Simulation summary

B₆IrMg₂ (#55); r²SCAN; plasma frequency 1.10 eV; rms Fermi velocity 3.45 ×10⁵ m/s; resistivity times mean free path 148 ×10⁻¹⁶ Ω m²; lowest plasma frequency 0.92 eV; highest plasma frequency 1.21 eV; resistivity times mean free path along best axis 125 ×10⁻¹⁶ Ω m²
Ba2Rh2Zn3 (C2/m); r²SCAN; plasma frequency 3.26 eV; rms Fermi velocity 4.25 ×10⁵ m/s; resistivity times mean free path 21.1 ×10⁻¹⁶ Ω m²; lowest plasma frequency 2.48 eV; highest plasma frequency 3.87 eV; resistivity times mean free path along best axis 16.4 ×10⁻¹⁶ Ω m²
AgLa₂Si (#38); r²SCAN; plasma frequency 2.17 eV; rms Fermi velocity 2.87 ×10⁵ m/s; resistivity times mean free path 34.4 ×10⁻¹⁶ Ω m²; lowest plasma frequency 1.83 eV; highest plasma frequency 2.36 eV; resistivity times mean free path along best axis 28.8 ×10⁻¹⁶ Ω m²
GeSn₃Zr₅ (#193); r²SCAN; plasma frequency 2.85 eV; rms Fermi velocity 3.69 ×10⁵ m/s; resistivity times mean free path 23.8 ×10⁻¹⁶ Ω m²; lowest plasma frequency 2.24 eV; highest plasma frequency 3.78 eV; resistivity times mean free path along best axis 14.9 ×10⁻¹⁶ Ω m²
MgZr2Co3 (P4/mmm); r²SCAN; plasma frequency 3.24 eV; rms Fermi velocity 4.18 ×10⁵ m/s; resistivity times mean free path 21.2 ×10⁻¹⁶ Ω m²; lowest plasma frequency 2.31 eV; highest plasma frequency 3.61 eV; resistivity times mean free path along best axis 16.9 ×10⁻¹⁶ Ω m²
AuCaCuP (#129); r²SCAN; plasma frequency 4.58 eV; rms Fermi velocity 6.54 ×10⁵ m/s; resistivity times mean free path 18.5 ×10⁻¹⁶ Ω m²; lowest plasma frequency 1.39 eV; highest plasma frequency 5.53 eV; resistivity times mean free path along best axis 13.0 ×10⁻¹⁶ Ω m²
In₂LaPt (#63); r²SCAN; plasma frequency 4.54 eV; rms Fermi velocity 5.99 ×10⁵ m/s; resistivity times mean free path 14.9 ×10⁻¹⁶ Ω m²; lowest plasma frequency 2.76 eV; highest plasma frequency 5.73 eV; resistivity times mean free path along best axis 9.56 ×10⁻¹⁶ Ω m²
Ag₂Ba₃Sn₄ (#12); r²SCAN; plasma frequency 2.42 eV; rms Fermi velocity 3.48 ×10⁵ m/s; resistivity times mean free path 35.6 ×10⁻¹⁶ Ω m²; lowest plasma frequency 1.26 eV; highest plasma frequency 3.03 eV; resistivity times mean free path along best axis 23.6 ×10⁻¹⁶ Ω m²